Simulation summary

3C-SiC (space group F-43m, #216), Ge_Si, defect conc. 1E20/cm³, charge 0 by r2SCAN + T-matrix and Boltzmann transport (remark: this method missed its lab check; may not be converged in the phonon mesh) -> lattice thermal conductivity at 300 K (with only the defect's mass change) 269 W/(m K), lattice thermal conductivity at 300 K (with only the defect's force-constant change) 478 W/(m K)
alpha-Al2O3 (space group R-3c, #167), Nb_Al, defect conc. 1E20/cm3, q = -1, 3 unpaired e⁻, directional avg., excl. free-carrier scattering by PBEsol (partly with r2SCAN force constants) + T-matrix and Boltzmann transport (remark: the same calculation in r2SCAN missed its lab check on dopants that give free carriers; leaves out scattering by the defect's spin or reorientation) -> lattice thermal conductivity at 300 K (with only the defect's mass change) 29.7 W/(m K)
AlN, Ce_Al, +1 charge state, 1 × 10²⁰ defects per cm³, excluding scattering by free carriers, isotropic average by r2SCAN + T-matrix and Boltzmann transport (remark: this method missed its lab check on dopants that give free carriers; the defect's scattering is probably a little low) -> lattice thermal conductivity at 300 K (free paths limited by boundaries to 20 nm) 28.2 W/(m K), lattice thermal conductivity at 300 K (free paths limited by boundaries to 100 nm) 56.5 W/(m K), lattice thermal conductivity at 300 K (free paths limited by boundaries to 1000 nm) 81.5 W/(m K)
AlSb, Sn_Sb, charge state -1, free-carrier scattering neglected by PBEsol (partly with r2SCAN force constants) + T-matrix and Boltzmann transport (remark: the same calculation in r2SCAN missed its lab check on dopants that give free carriers; the defect's scattering is probably a little low; the change in the bonds probably reaches beyond the atoms calculated) -> lattice thermal conductivity at 300 K (1e17 defects/cm³) 40.8 W/(m K), lattice thermal conductivity at 300 K (1e18 defects/cm³) 40.7 W/(m K), lattice thermal conductivity at 300 K (1e19 defects/cm³) 40.2 W/(m K), lattice thermal conductivity at 300 K (1e20 defects/cm³) 36.1 W/(m K), lattice thermal conductivity at 300 K (1e21 defects/cm³) 23.9 W/(m K)
zinc-blende GaP (space group F-43m), F on P's site, charge +2, F relaxed off the site, no free-carrier scattering by r2SCAN + T-matrix and Boltzmann transport (remark: this method missed its lab check on dopants that give free carriers; the defect's scattering is probably a little low) -> lattice thermal conductivity at 300 K (1e17 defects/cm³) 103 W/(m K), lattice thermal conductivity at 300 K (1e18 defects/cm³) 93.5 W/(m K), lattice thermal conductivity at 300 K (1e19 defects/cm³) 62.3 W/(m K), lattice thermal conductivity at 300 K (1e20 defects/cm³) 28.8 W/(m K), lattice thermal conductivity at 300 K (1e21 defects/cm³) 10.8 W/(m K)
cassiterite (SnO2), Ta_Sn, +1 charge state, 1 × 10²⁰ defects per cm³, excluding scattering by free carriers, isotropic average by HSE06 (partly with r2SCAN force constants) + T-matrix and Boltzmann transport (remark: the same calculation in r2SCAN missed its lab check on dopants that give free carriers; the defect's scattering is probably a little low) -> lattice thermal conductivity at 300 K (free paths limited by boundaries to 20 nm) 10.9 W/(m K), lattice thermal conductivity at 300 K (free paths limited by boundaries to 100 nm) 19.4 W/(m K), lattice thermal conductivity at 300 K (free paths limited by boundaries to 1000 nm) 29.6 W/(m K)
cubic AlP, O_P, q = +1, O relaxed off-site, no electron–phonon scattering, defect density 1e20 cm⁻³ by HSE06 (partly with r2SCAN force constants) + T-matrix and Boltzmann transport (remark: the same calculation in r2SCAN missed its lab check on dopants that give free carriers; the defect's scattering is probably a little low) -> lattice thermal conductivity at 300 K (with only the defect's force-constant change) 49.7 W/(m K)
diamond-cubic Ge (space group Fd-3m), Y on Ge's site, charge -1, Y relaxed off the site, no free-carrier scattering, 1e20 defects/cm³ by HSE06 (partly with r2SCAN force constants) + T-matrix and Boltzmann transport (remark: the same calculation in r2SCAN missed its lab check on dopants that give free carriers; from a small supercell, whose images affect the defect strongly; rough, as an atom is too loosely held to be harmonic) -> lattice thermal conductivity at 300 K (with only the defect's mass change) 65.2 W/(m K), lattice thermal conductivity at 300 K (with only the defect's force-constant change) 23.8 W/(m K)
GaN, Ti_Ga, +1 charge state, 1 × 10²⁰ defects per cm³, excluding scattering by free carriers, isotropic average by HSE06 (partly with r2SCAN force constants) + T-matrix and Boltzmann transport (remark: the same calculation in r2SCAN missed its lab check on dopants that give free carriers; from a small supercell, whose images affect the defect strongly) -> lattice thermal conductivity at 300 K (with only the defect's mass change) 206 W/(m K)
ZnInGaO4 (space group R3m), vacancy on Ga's site, ordered model, charge -3, no free-carrier scattering, 1e20 defects/cm³ by PBEsol (partly with r2SCAN force constants) + T-matrix and Boltzmann transport (remark: the same calculation in r2SCAN missed its lab check on dopants that give free carriers; the defect's scattering is probably a little low; the real, disordered material conducts heat much less well; a lower structure may have been missed; this charge state may not be the stable one) -> lattice thermal conductivity at 300 K (perpendicular to c) 17.3 W/(m K), lattice thermal conductivity at 300 K (along c) 13.9 W/(m K)
InP, P vacancy, q = +1, n_def = 1 × 10²⁰ cm⁻³, no scattering by free carriers by r2SCAN + T-matrix and Boltzmann transport (remark: this method missed its lab check on dopants that give free carriers; the defect's scattering is probably a little low; a lower structure may have been missed; this charge state may not be the stable one) -> lattice thermal conductivity at 300 K (free paths limited by boundaries to 20 nm) 3.26 W/(m K), lattice thermal conductivity at 300 K (free paths limited by boundaries to 100 nm) 5.57 W/(m K), lattice thermal conductivity at 300 K (free paths limited by boundaries to 1000 nm) 8.00 W/(m K)
rutile GeO2, S_O, direction-averaged, at a neutral defect density of 1e20 cm^-3 by HSE06 (partly with r2SCAN force constants) + T-matrix and Boltzmann transport (remark: the same calculation in r2SCAN missed its lab check) -> lattice thermal conductivity at 300 K (free paths limited by boundaries to 20 nm) 13.4 W/(m K), lattice thermal conductivity at 300 K (free paths limited by boundaries to 100 nm) 22.6 W/(m K), lattice thermal conductivity at 300 K (free paths limited by boundaries to 1000 nm) 33.2 W/(m K)
zinc-blende Ge0.5Si0.5 (space group F-43m, #216), Fe_Ge, ordered model, charge q = 0, n_def = 1×10²⁰ cm⁻³ by HSE06 (partly with r2SCAN force constants) + T-matrix and Boltzmann transport (remark: the same calculation in r2SCAN missed its lab check; from a small supercell, whose images affect the defect strongly; the real, disordered material conducts heat much less well) -> lattice thermal conductivity at 300 K (with only the defect's mass change) 122 W/(m K), lattice thermal conductivity at 300 K (with only the defect's force-constant change) 81.8 W/(m K)
bixbyite In2O3 (space group Ia-3, #206), C_In, 1×10²⁰ cm⁻³ of C_In defects with charge +1, C2 host site, C relaxed into an interstitial-vacancy-like configuration, phonon scattering by free carriers ignored by r2SCAN + T-matrix and Boltzmann transport (remark: this method missed its lab check on dopants that give free carriers; the defect's scattering is probably a little low; rough, as an atom is too loosely held to be harmonic) -> lattice thermal conductivity at 300 K (free paths limited by boundaries to 20 nm) 2.97 W/(m K), lattice thermal conductivity at 300 K (free paths limited by boundaries to 100 nm) 4.38 W/(m K), lattice thermal conductivity at 300 K (free paths limited by boundaries to 1000 nm) 6.93 W/(m K)
C (space group Fd-3m), Y on C's site, neutral, 1 unpaired electron, 1e20 defects/cm³ by HSE06 (partly with r2SCAN force constants) + T-matrix and Boltzmann transport (remark: the same calculation in r2SCAN missed its lab check; leaves out scattering by the defect's spin or reorientation; from a small supercell, whose images affect the defect strongly; rough, as an atom is too loosely held to be harmonic) -> lattice thermal conductivity at 300 K (with only the defect's mass change) 614 W/(m K), lattice thermal conductivity at 300 K (with only the defect's force-constant change) 356 W/(m K)
ZnO, F_i, -1 charge state, 1 × 10²⁰ defects per cm³, excluding scattering by free carriers, isotropic average by r2SCAN + T-matrix and Boltzmann transport (remark: this method missed its lab check on dopants that give free carriers; the defect's scattering is probably a little low) -> lattice thermal conductivity at 300 K (with only the defect's force-constant change, as if it had no mass) 37.5 W/(m K)